1. CuCr$_2$(P$_2$O$_7$)$_2$ (P2$_1$/c, #14): r2SCAN+U single-crystal elastic constant C11 168 GPa, single-crystal elastic constant C12 54.4 GPa, single-crystal elastic constant C13 20.2 GPa, single-crystal elastic constant C22 128 GPa, single-crystal elastic constant C23 10.0 GPa, single-crystal elastic constant C33 181 GPa
2. BaMgZn2Ga2 (P-3m1): r2SCAN single-crystal elastic constant C11 116 GPa, single-crystal elastic constant C12 31.6 GPa, single-crystal elastic constant C13 23.4 GPa, single-crystal elastic constant C33 88.1 GPa, single-crystal elastic constant C44 25.3 GPa, single-crystal elastic constant C14 5.3 GPa
3. La3GaSi (P21/m): r2SCAN single-crystal elastic constant C46 -0.7 GPa
4. C$_{14}$H$_{14}$OSe (P$\bar{1}$, #2): r2SCAN+rVV10 single-crystal elastic constant C44 6.2 GPa, single-crystal elastic constant C55 7.2 GPa, single-crystal elastic constant C66 6.7 GPa, single-crystal elastic constant C14 -2.0 GPa, single-crystal elastic constant C15 2.0 GPa, single-crystal elastic constant C16 0.4 GPa
5. FePd2Se2 (Ibam): r2SCAN single-crystal elastic constant C11 136 GPa, single-crystal elastic constant C12 63.6 GPa, single-crystal elastic constant C13 69.8 GPa, single-crystal elastic constant C22 116 GPa, single-crystal elastic constant C23 82.8 GPa, single-crystal elastic constant C33 178 GPa
6. Co$_2$RhIr$_2$ (P$\bar{3}$m1, #164): r2SCAN single-crystal elastic constant C11 537 GPa, single-crystal elastic constant C12 196 GPa, single-crystal elastic constant C13 149 GPa, single-crystal elastic constant C33 509 GPa, single-crystal elastic constant C44 135 GPa, single-crystal elastic constant C14 12.3 GPa
7. SmCoB$_5$O$_{10}$ (P2$_1$/c, #14): r2SCAN+U single-crystal elastic constant C11 227 GPa, single-crystal elastic constant C12 105 GPa, single-crystal elastic constant C13 140 GPa, single-crystal elastic constant C22 284 GPa, single-crystal elastic constant C23 124 GPa, single-crystal elastic constant C33 273 GPa
8. TiBe2 (Fd-3m): r2SCAN single-crystal elastic constant C11 270 GPa, single-crystal elastic constant C12 56.9 GPa, single-crystal elastic constant C44 129 GPa
9. Mg$_2$In$_4$Bi$_3$ (P$\bar{1}$, #2): r2SCAN+rVV10 single-crystal elastic constant C45 -1.7 GPa, single-crystal elastic constant C46 2.2 GPa, single-crystal elastic constant C56 0.4 GPa
10. RhPdGe$_2$ (P2$_1$/m, #11): r2SCAN single-crystal elastic constant C46 -6.3 GPa
11. Ca$_3$Ir$_4$Al$_7$ (C2/m, #12): r2SCAN single-crystal elastic constant C46 1.6 GPa
12. BaLaON (Pca2$_1$, #29): r2SCAN single-crystal elastic constant C44 31.6 GPa, single-crystal elastic constant C55 35.0 GPa, single-crystal elastic constant C66 7.7 GPa